Simulation summary

formula	symmetry	system	functional	net magnetization [Bohr magnetons per atom]
monoclinic CoPd$_{6}$	C2/m	same cell size and shape as Pd$_{6}$Pt	HSE	0.63